Computed values

With PBEsol, we obtain for HfOsSi (hafnium osmium silicide) (space group P-62m, #189) (remark: not checked against measurements; the lattice has imaginary phonons at 295 K in one or more functionals) an AFS (sum of spin-up and spin-down) of 21.3 Å⁻², a ⟨vF⟩ of 5.43 ×10⁵ m/s and a g(EF), electronic density of states per atom at the Fermi level of 0.417 states/(eV atom).
With r2SCAN+rVV10//rev-vdW-DF2, we obtain for CH3NC(CH2)NCH3* on Si-terminated CoSi2(111) precovered with 16.1 Si*/nm² (1.12 nm² surface supercell) (remark: the same calculation in rev-vdW-DF2 missed its lab check on clean surfaces) a formation energy E_f with respect to gaseous CH4, NH3 and H2 of 4.38 eV and an adsorption energy relative to that on the clean surface (positive = destabilized) of 0.38 eV.
Calculations on a Hf atom (bonded to 5 O at 2.09 to 2.21 Å and 1 Ru at 2.69 Å; 2.5 Å into the amorphous HfO2 from the electrode's outer plane) in a stack of Ru/a-HfO2/Ru junction with (0001)-oriented electrodes with LAK ΔSCF on r2SCAN geometries (remark: atoms' shifts narrowly missed their lab check; one small model of the interface; the stack has a lower, rebuilt form; the oxide's binding energies are probably too high) yield a Hf 4f binding energy relative to gas-phase HfF4 (solid referenced to the Fermi level, gas to the vacuum level) of -9.12 eV.
Calculations on gaseous YCp2(NiPr2) with PBE0-D3(BJ) yield a shortest center-to-ligand Y-C distance of 2.647 angstrom, a longest center-to-ligand Y-C distance of 2.674 angstrom, a d_Y-N (central atom-ligand bond) of 2.183 angstrom, a q_IAO of the central Y of 1.24 e and a net Bader charge on the Y center of 2.01 e.